Computed values

Crystal & Case & Functional & Smallest distance between an carbon atom and any molybdenum atom [Å] & net atomic charge of the C solute from Bader analysis [e] & Carbon solute atomic volume from Voronoi tessellation [Å^3] \\
\hline
interstitial C at the Σ23 (5 $\bar{1}$4 3)/($\bar{5}$ $\bar{1}$3 6) asymmetric GB of bcc Mo, θ = 40.5° & site ranked 34 of 82 by stability with a machine-learned interatomic potential (1 = most stable), 0.66 solute atoms/nm² & r2SCAN & 2.01 & -1.57 & 9.8 \\